DFT results

Crystal	Symmetry	Method	Result
YCuCl4	I41/a	the study of doping limits (r2SCAN, against HSE06's band edges)	n-type Fermi-level pinning position below the conduction band edge 3.02 eV
MgGeAs2	No. 122	the study of doping limits (r2SCAN, against HSE06's band edges)	n-type Fermi-level pinning position below the conduction band edge 0.10 eV; EF − EV at the p-type doping limit 0.13 eV; max(n-type doping limit below CBM, p-type doping limit above VBM) 0.13 eV
ordered TlGa0.5Al0.5Te2	No. 121	the study of doping limits (r2SCAN+rVV10, against HSE06's band edges)	n-type Fermi-level pinning position below the conduction band edge -0.31 eV
TaAg3Se4	No. 215	the study of doping limits (r2SCAN+rVV10, against HSE06's band edges)	n-type Fermi-level pinning position below the conduction band edge 1.22 eV; EF − EV at the p-type doping limit 0.05 eV; minimum of the electron and hole doping limits 0.05 eV